At the r²SCAN level, ZrCs2O3 [Cmcm] shows a magnitude of e²qQ/h at the Zr site of 26.4 MHz and a highest-frequency Zr NQR line of 6.98 MHz.
At the r²SCAN+rVV10 level, SrPuO8Te2 [C2/m] shows an electron mass parallel to the b-axis of 2.5 m_e.
At the r²SCAN level, CaRhCu [Imma] shows a density of states at the Fermi energy of 0.64 per eV per atom.
According to r²SCAN+rVV10, BiPbLiBr6 [P-31c] has a magnitude of e²qQ/h at the Br site of 166 MHz and a highest-frequency Br NQR line of 90.4 MHz.